Calculated properties

| compound | case | method | remark | out-of-plane zero-field polarization of the structure at the film center, relative to cubic fluorite [μC/cm²] | electric displacement field at the center of the film [μC/cm²] | mid-film ε⊥ (vs. bulk clamped to the film's in-plane lattice) [%] |
|---|---|---|---|---|---|---|
| a shorted capacitor of polar (Pca21) Hf0.5Zr0.5O2 (001) between Si-ended CoSi2(001) electrodes | 8 cation planes thick, ordered alloy, fluorite-type CoSi2 strained to fit the film, abrupt single-domain model, polarization counted from cubic fluorite, with 1 O added for each outermost cation at its top interface, polarized away from the top interface | r2SCAN+rVV10 | not checked against measurements; the electrode is strained by up to 5.1% | 55.7 | 55.9 | -0.1 |